DFT results

monoclinic zirconium dioxide in P2$_{1}$/c, No. 14, interstitial W, using elemental reference phases for the atomic chemical potentials; DFT-HSE06 (remark: a lower state may be missing; an unsure finite-size correction; a hybrid suits this metal reservoir poorly; not checked against measurements); formation energy (charge +6, Fermi level at VBM): -10.30 eV
indium phosphide, Sb-on-P substitution, under the most favourable growth conditions for the dopant, Δμ_Sb = 0 eV and Δμ_P = -0.3 eV relative to the elemental phases; r2SCAN+rVV10 with HSE06 band edges (remark: not checked against measurements); formation energy (charge 0, Fermi level at VBM): 0.38 eV; midgap formation energy: 0.38 eV
diamond-cubic Ge in Fd-3m, Ru on Ge's site, in the growth that favours it most, with chemical potentials relative to the elements of -0.82 eV for Ru and 0 eV for Ge; r2SCAN with HSE06 band edges (remark: an unsure finite-size correction; not checked against measurements); formation energy (charge 0, Fermi level at VBM): 2.00 eV; formation energy (charge -1, Fermi level at VBM): 2.58 eV; midgap formation energy: 2.00 eV
GaAl7N8 in Cm, interstitial Ta, an ordered alloy, with the pure elements as reservoirs; DFT-HSE06 (remark: a lower state may be missing; not converged with the cell's size; a hybrid suits this metal reservoir poorly; not checked against measurements); formation energy (charge 0, Fermi level at VBM): 10.88 eV; formation energy (charge -1, Fermi level at VBM): 14.76 eV
indium antimonide, Si-on-Sb substitution, under the most favourable growth conditions for the dopant, Δμ_Si = 0 eV and Δμ_Sb = -0.41 eV relative to the elemental phases; r2SCAN+rVV10 with HSE06 band edges (remark: an unsure finite-size correction; not checked against measurements); formation energy (charge -1, Fermi level at VBM): 0.97 eV; midgap formation energy: 0.79 eV
wurtzite BeO in P63mc, Sb on Be's site, with the pure elements as reservoirs; DFT-HSE06 (remark: not converged with the cell's size; an unsure finite-size correction; not checked against measurements); formation energy (charge -5, Fermi level at VBM): 51.62 eV
2H-molybdenum diselenide in P6$_{3}$/mmc, No. 194, Si-on-Se substitution, under the most favourable growth conditions for the dopant, Δμ_Si = -0.59 eV and Δμ_Se = -0.98 eV relative to the elemental phases; r2SCAN+rVV10 with HSE06 band edges (remark: the defect may not keep this charge in a larger cell; not checked against measurements); formation energy (charge -2, Fermi level at VBM): 4.68 eV
zinc-blende aluminum phosphide, Si-on-P substitution, under the most favourable growth conditions for the dopant, Δμ_Si = 0 eV and Δμ_P = -1.49 eV relative to the elemental phases; r2SCAN with HSE06 band edges + a polaron self-interaction correction (remark: not checked against measurements); formation energy (charge 0, Fermi level at VBM): 1.55 eV
gallium nitride, Pt-on-Ga substitution, under the most favourable growth conditions for the dopant, Δμ_Pt = -1.36 eV and Δμ_Ga = -0.27 eV relative to the elemental phases; r2SCAN with HSE06 band edges (remark: not checked against measurements); formation energy (charge +2, Fermi level at VBM): 4.95 eV; formation energy (charge +1, Fermi level at VBM): 5.61 eV; formation energy (charge 0, Fermi level at VBM): 6.76 eV; formation energy (charge -1, Fermi level at VBM): 9.21 eV; formation energy (charge -2, Fermi level at VBM): 12.32 eV; midgap formation energy: 6.76 eV
ordered InAs$_{0.25}$P$_{0.75}$ in P$\bar{4}$3m, No. 215, interstitial Cl, ordered phase of the alloy, optimal growth conditions for incorporation, Cl chemical potential -1.71 eV relative to its elemental reference; r2SCAN+rVV10 with HSE06 band edges (remark: a lower state may be missing; not checked against measurements); formation energy (charge +1, Fermi level at VBM): 1.88 eV; formation energy (charge -1, Fermi level at VBM): 3.61 eV; midgap formation energy: 2.45 eV
CuAu-ordered Ga$_{0.5}$Al$_{0.5}$As in P$\bar{4}$m2, No. 115, interstitial Au, ordered phase of the alloy, optimal growth conditions for incorporation, Au chemical potential 0 eV relative to its elemental reference; r2SCAN with HSE06 band edges (remark: a lower state may be missing; the defect may not keep this charge in a larger cell; an unsure finite-size correction; not checked against measurements); formation energy (charge +3, Fermi level at VBM): 2.37 eV
rutile TiO2 in P42/mnm, interstitial Zn, in the growth that favours it most, with chemical potentials relative to the elements of 0 eV for Zn; r2SCAN with HSE06 band edges (remark: a lower state may be missing; not checked against measurements); formation energy (charge +2, Fermi level at VBM): -4.23 eV; midgap formation energy: -0.85 eV
cubic cadmium sulphide in F$\bar{4}$3m, No. 216, interstitial P, using elemental reference phases for the atomic chemical potentials; DFT-HSE06 (remark: a lower state may be missing; the guest may have taken a host atom's site; not checked against measurements); formation energy (charge -1, Fermi level at VBM): 4.94 eV
zinc-blende GaAs in F-43m, interstitial Mg, in the growth that favours it most, with chemical potentials relative to the elements of -0.72 eV for Mg; r2SCAN with HSE06 band edges + a hydrogenic model with r2SCAN's band mass (remark: a lower state may be missing; not checked against measurements); formation energy (charge +1, Fermi level at VBM): 1.96 eV; formation energy (charge 0, Fermi level at VBM): 3.31 eV
4H-silicon carbide in P6$_{3}$mc, No. 186, Se-on-C substitution, Wyckoff 2b site with 4 Si neighbours, mean distance 1.88 Å, under the most favourable growth conditions, Δμ_Se = -0.77 eV and Δμ_C = -0.59 eV relative to the elemental phases; r2SCAN with HSE06 band edges (remark: not converged with the cell's size; not checked against measurements); formation energy (charge +2, Fermi level at VBM): 0.50 eV; midgap formation energy: 3.64 eV
tungsten(VI) oxide in P2$_{1}$/c, No. 14, interstitial Na, dopant-favourable growth limit, μ_Na − μ_Na(elemental) = -2.71 eV; r2SCAN with HSE06 band edges (remark: a lower state may be missing; not checked against measurements); formation energy (charge +1, Fermi level at VBM): -2.63 eV; midgap formation energy: -1.07 eV
GeAsSe in Pnna, O on Se's site, in the growth that favours it most, with chemical potentials relative to the elements of -2.77 eV for O and -0.43 eV for Se; r2SCAN+rVV10 with HSE06 band edges (remark: not checked against measurements); formation energy (charge 0, Fermi level at VBM): 0.80 eV; formation energy (charge -2, Fermi level at VBM): 5.14 eV; midgap formation energy: 0.80 eV
2H-WS2 in P63/mmc, interstitial Fe, in the growth that favours it most, with chemical potentials relative to the elements of 0 eV for Fe; r2SCAN+rVV10 with HSE06 band edges (remark: a lower state may be missing; not checked against measurements); formation energy (charge +2, Fermi level at VBM): 1.37 eV; formation energy (charge +1, Fermi level at VBM): 1.27 eV; formation energy (charge 0, Fermi level at VBM): 2.17 eV; formation energy (charge -1, Fermi level at VBM): 3.55 eV; formation energy (charge -2, Fermi level at VBM): 5.01 eV; midgap formation energy: 2.06 eV
cubic STO in Pm$\bar{3}$m, No. 221, interstitial Na, dopant-favourable growth limit, μ_Na − μ_Na(elemental) = 0 eV; r2SCAN with HSE06 band edges (remark: a lower state may be missing; not checked against measurements); formation energy (charge +1, Fermi level at VBM): -0.06 eV; midgap formation energy: 1.61 eV
boron nitride in F$\bar{4}$3m, No. 216, interstitial W, using elemental reference phases for the atomic chemical potentials; DFT-HSE06 (remark: a lower state may be missing; a hybrid suits this metal reservoir poorly; not checked against measurements); formation energy (charge +3, Fermi level at VBM): 13.43 eV
ordered Hf$_{0.5}$Zr$_{0.5}$O$_{2}$ in P$\bar{1}$, No. 2, In-on-Hf substitution, alloy with ordered site occupancies, growth conditions best suited to forming the defect, μ_In − μ_In(elemental) = -2.98 eV, μ_Hf − μ_Hf(elemental) = -9.21 eV; r2SCAN with HSE06 band edges + a polaron self-interaction correction (remark: not checked against measurements); formation energy (charge 0, Fermi level at VBM): 2.12 eV
monoclinic arsenic tritelluride, interstitial Si, using elemental reference phases for the atomic chemical potentials; DFT-HSE06 (remark: a lower state may be missing; the guest may have taken a host atom's site; not checked against measurements); formation energy (charge 0, Fermi level at VBM): 0.98 eV
Si2CN4 in Aea2, B on Si's site, with chemical potentials relative to the elements of -2.75 eV for B and -2.98 eV for Si; r2SCAN with HSE06 band edges + a polaron self-interaction correction (remark: the host itself is unstable; the chemical potentials are unsure; not checked against measurements); formation energy (charge 0, Fermi level at VBM): 2.35 eV
monoclinic hafnia in P2$_{1}$/c, No. 14, interstitial Ta, using elemental reference phases for the atomic chemical potentials; DFT-HSE06 (remark: a lower state may be missing; an unsure finite-size correction; a hybrid suits this metal reservoir poorly; not checked against measurements); formation energy (charge +5, Fermi level at VBM): -10.56 eV